Calculated properties

DFT-r2SCAN run on monoclinic Ca2ScRuO6 [P21/c, monoclinic] finished: magnitude of CQ(Sc) = 3.35 MHz, highest nuclear quadrupole resonance frequency of scandium = 0.709 MHz, Vzz(Ru) = -0.94 ×10²¹ V/m², ηQ(Ru) = 0.63, magnitude of CQ(Ru) = 10.5 MHz, highest nuclear quadrupole resonance frequency of ruthenium = 2.95 MHz
DFT-r2SCAN run on CaPdPt [Imma] finished: magnitude of CQ(Pd) = 180 MHz, highest nuclear quadrupole resonance frequency of palladium = 53.7 MHz
DFT-r2SCAN run on monoclinic Hf2Ag3In2 [C2/m, monoclinic] finished: magnitude of CQ(In) = 103 MHz, highest nuclear quadrupole resonance frequency of indium = 16.9 MHz
DFT-r2SCAN run on RbBa2ReO6 [P21/c] finished: magnitude of CQ(Ba) = 51.9 MHz, highest nuclear quadrupole resonance frequency of barium = 28.3 MHz, Vzz(Re) = 1.96 ×10²¹ V/m², ηQ(Re) = 0.39, magnitude of CQ(Re) = 92.1 MHz, highest nuclear quadrupole resonance frequency of rhenium = 26.9 MHz
DFT-r2SCAN run on tetragonal ZrNbAu2Ge4 [P4mm, tetragonal] finished: magnitude of CQ(Nb) = 21.5 MHz, highest nuclear quadrupole resonance frequency of niobium = 3.58 MHz
DFT-r2SCAN run on anti-ThCr2Si2-type Er2BiO2 [I4/mmm, tetragonal] finished: magnitude of CQ(O) = 0.660 MHz, highest nuclear quadrupole resonance frequency of oxygen = 0.198 MHz
DFT-r2SCAN run on Ti3Mo2Zn [Cmmm] finished: magnitude of CQ(Zn) = 8.71 MHz, highest nuclear quadrupole resonance frequency of zinc = 2.54 MHz
r2SCAN+rVV10 run on orthorhombic Rb2TaNiS4 [Fddd, orthorhombic] finished: magnitude of CQ(Ni) = 71.0 MHz, highest nuclear quadrupole resonance frequency of nickel = 35.7 MHz, Vzz(Ta) = -19.4 ×10²¹ V/m², ηQ(Ta) = 0.07, magnitude of CQ(Ta) = 1485 MHz, highest nuclear quadrupole resonance frequency of tantalum = 318 MHz
DFT-r2SCAN run on orthorhombic Zn3In2Ga4 [Fmmm, orthorhombic] finished: magnitude of CQ(Ga) = 17.3 MHz, highest nuclear quadrupole resonance frequency of gallium = 9.32 MHz
DFT-r2SCAN run on monoclinic ZnH2P2O7 [C2/c, monoclinic] finished: magnitude of CQ(H) = 0.168 MHz, highest nuclear quadrupole resonance frequency of hydrogen = 0.132 MHz, Vzz(P) = -5.29 ×10²¹ V/m², ηQ(P) = 0.88
DFT-r2SCAN run on trigonal Nb10Ga6N [P-31m, trigonal] finished: magnitude of CQ(N) = 0.064 MHz, highest nuclear quadrupole resonance frequency of nitrogen = 0.048 MHz
r2SCAN+U run on SrMg14MnO16 [Pmmm] finished: magnitude of CQ(Mn) = 66.3 MHz, highest nuclear quadrupole resonance frequency of manganese = 19.3 MHz
r2SCAN+U+rVV10 run on RbTl2MnI6 [P1] finished: magnitude of CQ(Mn) = 15.2 MHz, highest nuclear quadrupole resonance frequency of manganese = 4.46 MHz
DFT-r2SCAN run on tetragonal PtCu2Zn4 [I4/mmm, tetragonal] finished: magnitude of CQ(Zn) = 23.3 MHz, highest nuclear quadrupole resonance frequency of zinc = 6.19 MHz
r2SCAN+rVV10 run on triclinic C18H18N8NiO2 [P-1, triclinic] finished: magnitude of CQ(O) = 10.0 MHz, highest nuclear quadrupole resonance frequency of oxygen = 2.73 MHz
DFT-r2SCAN run on orthorhombic SrAlON [Pca21, orthorhombic] finished: magnitude of CQ(Al) = 6.79 MHz, highest nuclear quadrupole resonance frequency of aluminum = 1.88 MHz, Vzz(O) = 1.47 ×10²¹ V/m², ηQ(O) = 0.55, magnitude of CQ(O) = 0.910 MHz, highest nuclear quadrupole resonance frequency of oxygen = 0.259 MHz
DFT-r2SCAN run on monoclinic NaScP2O7 [P21/c, monoclinic] finished: magnitude of CQ(Sc) = 5.45 MHz, highest nuclear quadrupole resonance frequency of scandium = 1.15 MHz
DFT-r2SCAN run on tetragonal BaNiSi3 [I4mm, tetragonal] finished: magnitude of CQ(Ni) = 4.22 MHz, highest nuclear quadrupole resonance frequency of nickel = 2.11 MHz
DFT-r2SCAN run on tetragonal ScCmO4 [P4/mmm, tetragonal] finished: magnitude of CQ(O) = 2.42 MHz, highest nuclear quadrupole resonance frequency of oxygen = 0.649 MHz
DFT-r2SCAN run on orthorhombic BaPtZn2Ga [Imm2, orthorhombic] finished: magnitude of CQ(Ga) = 20.9 MHz, highest nuclear quadrupole resonance frequency of gallium = 10.4 MHz
r2SCAN+rVV10 run on Ca6Au2NS [P21/c] finished: magnitude of CQ(S) = 0.765 MHz, highest nuclear quadrupole resonance frequency of sulfur = 0.413 MHz
r2SCAN+rVV10 run on Ca6RuSb2 [P-62m] finished: magnitude of CQ(Sb) = 36.7 MHz, highest nuclear quadrupole resonance frequency of antimony = 11.0 MHz
DFT-r2SCAN run on tetragonal Sr3Mg2Zn [P4/mmm, tetragonal] finished: magnitude of CQ(Zn) = 0.205 MHz, highest nuclear quadrupole resonance frequency of zinc = 0.062 MHz
r2SCAN+rVV10 run on monoclinic C14H8Cl2O2 [P2/c, monoclinic] finished: magnitude of CQ(Cl) = 67.5 MHz, highest nuclear quadrupole resonance frequency of chlorine = 33.9 MHz